First-principles data

Ba2SnS4 [P21/m] / DFT-PBEsol / formation energy per atom -1.5 eV/atom
HfV2CN2 [I4mm] / DFT-PBEsol / formation energy per atom -1.1 eV/atom
CaAg3Ga2 [Cmmm] / optB88-vdW (remark: doubtful: it includes the strain energy of another functional's geometry) / formation energy per atom -0.3 eV/atom
SnHg2MgTe4 [I-4] / DFT (r2SCAN) / formation energy per atom -0.3 eV/atom